Compound  Symmetry  System  Method  Remark  Result
MnCo  Pm-3m, #221  -  r2SCAN meta-GGA  -  total magnetic moment per atom 2.0 Bohr magnetons per atom
α-O  C2/m, #12  at 3 GPa  HSE06+D3  doubtful  direction-averaged hole mass m_h (harmonic mean) 3.527 m₀
Ru₉Pt  P-6m2, #187  sheared by +3.6% between the [1-100] and [11-20] axes  r2SCAN meta-GGA  -  ⟨d_NN⟩ 2.621 Å; smallest first-neighbour distance of platinum 2.673 Å; distance from Pt to its farthest first-shell neighbor 2.784 Å
Pb₂SeTe  Pmn2₁, #31  -  PET-MAD-S 1.6 (machine-learned potential)  doubtful: it includes the strain energy of another functional's geometry  enthalpy of formation -0.6 eV per atom
CoNiCu₅  Cm, #8  -  EAM (force field)  -  modulus of rigidity (Hill average) 59.60 GPa; VRH Young's modulus 155.0 GPa; VRH Poisson's ratio 0.300; longitudinal sound velocity v_l (polycrystalline) 4.842 km s⁻¹; transverse wave speed c_T in a polycrystalline solid 2.587 km s⁻¹; Debye temperature Θ_D from the average sound velocity 380.1 K
ZrTaW₂C₄  C2/m, #12  at 3 GPa  M11-L  -  average DOS within approximately ±0.2 eV of the Fermi level 0.226 states/eV per atom
Zr4Pd3Au  Pm  -  r2SCAN meta-GGA  -  average DOS within approximately ±0.2 eV of the Fermi level 0.924 states/eV per atom
V₆RuCo  Pm-3, #200  -  RPA@r2SCAN  -  enthalpy of formation -0.2 eV per atom